a-Si3N4 with 4.3 NH2/nm² and 4.3 NH/nm², reaction N-H* + Ru(cymene)(chd) → N-Ru(cymene)(chd·H)* (Ru(cymene)(chd) = (1,3-cyclohexadiene)(p-cymene)ruthenium), 1.16 nm² supercell, gas pressure 10 Pa / transition-state theory on HSE06-D3(BJ)//r2SCAN+rVV10 (remark: r2SCAN+rVV10 missed its lab check on sticking probabilities; a lower path may exist; crowded by its periodic images; its edge-sharing tetrahedra may be unusually reactive; one patch of a glass that a learned potential made; the slab has a lower form) / Arrhenius activation energy referenced to the adsorbed state at 250 °C 1.70 eV / log10 k_fwd (k_fwd in s⁻¹, adsorbed reactant) at 250 °C -2.7 / log10(k_rev/s⁻¹) at 250 °C 6.4 / log10 of the one-way (forward) rate per site in s⁻¹ at 250 °C, with no reverse reaction -6.8
reaction Ta(OH)2(g) + e⁻ → Ta(OH)⁺(g) + OH⁻(g) + e⁻ / ωB97M-V//ωB97X-D3(BJ) (remark: not checked against measurements; a ground state's spin is unsure) / 0 K thermochemical threshold energy 11.11 eV
SrIrO3(001)/wz-AlN(0001)/SrIrO3(001) heterostructure in short circuit with IrO2 electrode termination at both interfaces, 8 cation planes thick, cubic perovskite SrIrO3 strained to fit the film, single domain, planes counted from the interface that the polarization points away from / r2SCAN+rVV10 (remark: not checked against measurements; an electrode reconstructed; an interface reacted) / average cation Bader charge in cation layer 7 2.40 e / average cation Bader charge in cation layer 8 2.38 e
Ga3Pt2 in P-3m1, cell and coordinates from the r²SCAN meta-GGA / HSE06 + Boltzmann transport with a constant mean free path (remark: not checked against measurements) / transverse ordinary magnetoresistance Δρ/ρ_0 (three-axis mean, B × mean free path = 100 T·nm) 0.72 % / transverse ordinary magnetoresistance Δρ/ρ_0 (three-axis mean, B × mean free path = 1000 T·nm) 23 % / orbital Δρ_∥/ρ_0 averaged over three axes at Bℓ = 100 T·nm 0.37 % / orbital Δρ_∥/ρ_0 averaged over three axes at Bℓ = 1000 T·nm 9.1 %
clean (110) facet of W, reaction AlMe3 → C3H8Al* + H* (by C-H scission; AlMe3 = trimethylaluminium), 1.13 nm² supercell / optB88-vdW//r2SCAN+rVV10 (remark: not checked against measurements) / reaction energy before product desorption, relative to the separated reactants -2.13 eV
an O vacancy near the interface of Si4O5N2 on Si(001), 4.7 Å into the amorphous Si4O5N2 from interface 1, total charge +1, reaction: among the atoms of Si-H-Si, a step that breaks Si-H and forms N-H / HISS (remark: one path at one site in one model; a more direct path may be much lower; the products have a lower arrangement; not checked against measurements) / activation energy for the reverse reaction, E_a,r 1.21 eV
bare Si(100), with buckled dimers (p(2×2)), Ga atom (in C2H6Ga; bonded to 2 C, and to Si of the surface) of reacted GaMe3 (split into C2H6Ga (on Si) and CH3 (on Si)), coverage 0.85 per nm² / HSE06 ΔSCF on r2SCAN+rVV10 geometries (remark: its lab check passed, but had no case like this; its calibration, in a metal, may not carry over; other products may be lower) / Ga 2p3/2 core-electron binding energy (CEBE) from the adsorbate-free substrate's vacuum level on a scale anchored to one measured line 1122.14 eV
regular Sn-Al bond with added H near the interface of amorphous Al2O3 on SnO(001), 0.7 Å deep in SnO, measured from interface 1 / HSE06+D3(BJ) (remark: one site in one model; the passivant doesn't stay bonded at the defect; the defect moves or rebonds away from this site) / net spin magnetic moment in charge state +1 0.00 Bohr magnetons / nearest-neighbor distance of the H atom, to O, charge state +1 0.977 Å / Q(H) from IAO analysis, charge state +1 0.39 e
the gas-phase dissociative electron attachment e⁻ + BCl(NH2) → B(NH2) + Cl⁻ / CCSD(T)//ωB97X-D3(BJ) (remark: not checked against measurements) / 0 K thermochemical threshold energy 0.08 eV
(110) surface of non-polar orthorhombic (Pbcn) ZrO2, with water at a chemical potential of -1.0 eV from a free molecule's energy at 0 K, lowest termination found / r2SCAN+rVV10 (remark: this method missed its lab check; the Pbcn crystal isn't quite a minimum) / surface energy 0.87 J/m²
Al in Fm-3m, cleavage fracture on a (111) plane decorated with Cr_Al substitutional defects, 1 Cr per 4 primitive in-plane unit cells (planar density 3.63 × 10¹⁴ cm⁻²), electrically neutral cell, fracture plane between layers initially 2.30 Å apart / r²SCAN (remark: not checked against measurements) / W_sep(with Cr) − W_sep(pure) per Cr atom for rigid cleavage 0.19 eV / maximum traction under rigid separation 14.6 GPa / relative change in maximum cleavage stress compared with the pristine crystal 7.2 %
antipolar orthorhombic (Pbca) ZrO2 with Sb on 6.25% of the cation sites and compensating vacancies on 1.56% of the O sites, stress-free, one quasi-random Zr30Sb2O63 cell / r²SCAN (remark: not checked against measurements) / shortest pseudocubic lattice parameter 5.056 Å / intermediate axis length of the pseudocubic unit cell 5.122 Å / longest edge of the pseudocubic cell 5.290 Å
model SiOCH: methylated a-SiO2, 2.8 Si-CH3 nm⁻², 1.4 OH nm⁻², reaction O-H* + RuCpEt(CO)2 → O-Ru(C5H5)(CO)2* + C2H6 (RuCpEt(CO)2 = dicarbonyl(cyclopentadienyl)(ethyl)ruthenium) at a full inhibitor layer of (dimethylamino)trimethylsilane (bound by SiMe3(NMe2) + H* → SiC3H9* + C2H7N; 0.7 per nm²), 1.45 nm² supercell / HSE06-D3(BJ)//r2SCAN+rVV10 (remark: not checked against measurements; a higher saddle may lie on the way; an unconfirmed saddle; one patch of a glass that a learned potential made; the slab may have a lower form) / apparent barrier (transition state vs. separated reactants) 2.28 eV / transition-state energy relative to the adsorbed state 2.98 eV / change in transition-state energy due to the inhibitor (inhibited − uninhibited, most favorable site on each) 1.48 eV
θ-TaN in P-6m2, Co on Ta's site / GGA-PBEsol (remark: not checked against measurements) / Ω_rel -2.9 Å3 / local moment of the impurity atom 0.0 Bohr magnetons / ΔM_tot (defective minus pristine cell) 0.0 Bohr magnetons / slope of the defect formation energy versus biaxial strain in the (001) plane (tensile positive) 72 meV/% / ∂E_form/∂ε for [100] uniaxial loading with free lateral relaxation, tensile strain positive 25 meV/%
amorphous indium gallium zinc oxide with an atomic ratio of In:Ga:Zn = 3:1:1, O atom (bonded to 2 In and 1 Ga; 3.92 Å from the defect) at interstitial H (charge +1; as a hydroxyl; nearest metals In at 2.6 Å, In at 2.6 Å, In at 3.0 Å, Ga at 3.2 Å and In at 3.8 Å) / LAK on r2SCAN geometries (remark: such values missed their lab check; a learned potential made the glass) / C_Q (e²qQ/h) of ¹⁷O 3.88 MHz
aqueous etch step in which water, assisted by H3PO4, cleaves the Si-Si bond of the Si cluster model SiH(SiH3)2-SiH3, microsolvated by 3 extra waters, 1 mol/L etchant, associative route / r2SCAN-D4/SMD//B3LYP-D4 (remark: this method missed its lab check) / Gibbs free energy barrier at 25 °C (largest rise from the reactants or any preceding minimum) 158.9 kJ/mol / log10 of the pseudo-first-order Eyring rate constant per bond in s⁻¹ at 25 °C and 1 mol/L etchant -15.0